Compound	Symmetry	Case	Method	Remark	Result
Sb4Se3Te3	-	sheet, -3% biaxial strain in its plane	HSE06@PBE	-	electron affinity 4.29 eV
GaSbP2	P-4m2	1.5 GPa	DFT (r2SCAN)	-	volume 24.0 Å³/atom
TiSi7C8	P3m1	-3% biaxial strain in the (0001) plane	DFT-PBEsol	-	computed band gap 0.47 eV
La4Mn3NiSi4	Pmm2	-	MACE-MPA-0 (machine-learned potential)	-	volume 20.8 Å³/atom
Sr2MgWO6	I4/m	-	DFT-PBEsol	doubtful	hole mass (harmonic mean over directions) 1.924 m_e
NbRuCo	Imma	(100) biaxial strain, ε = +1%	DFT-PBEsol	-	longest distance from Co to its first shell of neighbours 2.455 Å; strain normal to the (100) plane -0.872 %
Zr2TeS2Se	-	sheet, on the lattice of Sn2TeS2Se	DFT-PBE	-	work function 5.06 eV
ordered TiGe0.25Si1.75	C2	under +3.6% shear between [001] and [010]	WC	-	density of states within about 0.4 eV of the Fermi level 0.360 states/eV per atom; energy relative to the unstrained cell 4.105 meV/atom; shear stress 2.643 GPa